Calculated properties

Formula & Symmetry & System & Functional & Remark & Result \\
\hline
tungsten & Im-3m & substitutional Sn on the W site at the 1/2⟨111⟩ 71° mixed dislocation, Burgers vector 1/2⟨111⟩, line along ⟨111⟩, glide plane (110), one defect per 8.2 Å of line & PBEsol & - & distance from Sn to its nearest atom (at the core) 2.75 Å; Löwdin charge of Sn (at the core) -0.33 e; distance of its best site from the core's centre 2.3 Å; excess Voronoi volume of its best site in the clean core 13.0 % \\
interstitial Sn in amorphous Al2O3 & - & charge 0, mean over cells' lowest sites & r2SCAN & this method missed its lab check; a learned potential made the glass & distance from Sn to its nearest atom 2.27 Å \\
molybdenum & Im-3m & Sn_Mo at the 1/2⟨111⟩ screw dislocation, Burgers vector 1/2⟨111⟩, line along ⟨111⟩, one defect per 8.1 Å of line & PBEsol & - & distance from Sn to its nearest atom (at the core) 2.71 Å; Löwdin charge of Sn (at the core) -0.37 e; distance of its best site from the core's centre 1.6 Å; excess Voronoi volume of its best site in the clean core 3.3 % \\
interstitial Sn in amorphous AlN & - & charge +4, mean over cells' lowest sites & r2SCAN & this method missed its lab check; a learned potential made the glass & distance from Sn to its nearest atom 2.06 Å \\